DFT results

Crystal & Space group & Case & Theory & Result \\
\hline
In2SnTe & I-42d & point defect P(Sn), on 1 of 8 sublattice sites & SevenNet-0 (machine-learned potential) & ΔE_sub -0.20 eV \\
Ir4Rh & R-3m & neutral Ir vacancy (next to 9 Ir and 3 Rh), 35-atom cell & PBEsol & electronic DOS in a window of about ±0.4 eV centered on the Fermi energy 1.023 states/eV per atom \\
Hf8C4N & R-3m & O substituting for C (site 1 of 2), 1 in 8 & vdW-DF3-opt1 & electronic DOS in a window of about ±0.4 eV centered on the Fermi energy 0.364 states/eV per atom \\
Al3MnSi2Zr3(10-10) & P-62m & t_film = 5.7 Å & SevenNet-l3i5 (machine-learned potential) & surface formation energy 1.83 J m-2 \\